First-principles data

[r2SCAN meta-GGA] Zn₂AgY₃Mg₃ [No. 189], (10-10) facet, 19.4 Å thick film: mean distance to the nearest neighbour = 2.893 Å, distance between the film's outermost nuclei = 18.15 Å, shortest distance between two atoms = 2.780 Å